DFT results

When tetragonal Pt4Ag (I4/mmm) is calculated with DFT-r2SCAN, the 5d-projected electron count per Pt site in the occupied bands is 9.0, the occupied Pt 5d band center relative to the Fermi level is -3.19 eV, the 4d-projected electron count per Ag site in the occupied bands is 9.8 and the occupied Ag 4d band center relative to the Fermi level is -4.33 eV.
When monoclinic K2Ag2HgCl6 (C2/m) is calculated with r2SCAN+rVV10, the 3p-projected electron count per Cl site in the occupied bands is 5.6 and the VBM-referenced center of mass of the occupied Cl 3p partial DOS is -2.48 eV.
We ran DFT-r2SCAN on cubic Sc4Co7Si6 (Im-3m) and found that its 3d-projected electron count per Sc site in the occupied bands is 2.0, its occupied Sc 3d band center relative to the Fermi level is -2.43 eV, its 3d-projected electron count per Co site in the occupied bands is 8.0, its occupied Co 3d band center relative to the Fermi level is -1.72 eV, its 3p-projected electron count per Si site in the occupied bands is 3.1 and its occupied Si 3p band center relative to the Fermi level is -3.40 eV.
We ran r2SCAN+U+rVV10 on V(SO4)2 (C2/m) and found that its 3d-projected electron count per V site in the occupied bands is 2.9, its VBM-referenced center of mass of the occupied V 3d partial DOS is -2.55 eV, its 3p-projected electron count per S site in the occupied bands is 1.2, its VBM-referenced center of mass of the occupied S 3p partial DOS is -6.07 eV, its 2p-projected electron count per O site in the occupied bands is 4.8 and its VBM-referenced center of mass of the occupied O 2p partial DOS is -2.90 eV.
We ran DFT-r2SCAN on triclinic MnRhTiTe4 (P1) and found that its 3d-projected electron count per Mn site in the occupied bands is 5.4, its occupied Mn 3d band center relative to the Fermi level is -3.82 eV, its 4d-projected electron count per Rh site in the occupied bands is 8.3, its occupied Rh 4d band center relative to the Fermi level is -2.94 eV, its 3d-projected electron count per Ti site in the occupied bands is 2.9 and its occupied Ti 3d band center relative to the Fermi level is -2.22 eV.
When tetragonal Sr2Ir3AgGe4 (P-4m2) is calculated with DFT-r2SCAN, the 4p-projected electron count per Ge site in the occupied bands is 3.0 and the occupied Ge 4p band center relative to the Fermi level is -3.57 eV.
When Ca4GaSnN2 (Amm2) is calculated with DFT-r2SCAN, the 4s-projected electron count per Ga site in the occupied bands is 1.5, the occupied Ga 4s band center relative to the Fermi level is -5.72 eV, the 4p-projected electron count per Ga site in the occupied bands is 2.3, the occupied Ga 4p band center relative to the Fermi level is -1.99 eV, the 5s-projected electron count per Sn site in the occupied bands is 1.5 and the occupied Sn 5s band center relative to the Fermi level is -7.16 eV.
When orthorhombic MoCrNiRh (Pmmm) is calculated with DFT-r2SCAN, the 4d-projected electron count per Rh site in the occupied bands is 8.2 and the occupied Rh 4d band center relative to the Fermi level is -3.38 eV.